DFT results

When N on O's site next to a vacancy of O in wurtzite ZnO in P63mc (charge -1, Cs symmetry) is calculated with RPBE at r2SCAN's lattice, the average distance between the defect N atom and 4 neighboring Zn atoms is 1.920 Å.